Simulation summary

| Crystal | Space group | System | Theory | N(E) within ~0.2 eV of EF [states/eV per atom] | ΔE vs. the undeformed cell [meV per atom] | Average in-plane stress (σxx + σyy)/2 (tensile > 0) [GPa] |
|---|---|---|---|---|---|---|
| TaNbW5Mo | R3m, rhombohedral | under biaxial strain of +1.6% in the (0001) plane | GGA-PBEsol | 0.398 | 11.29 | 7.237 |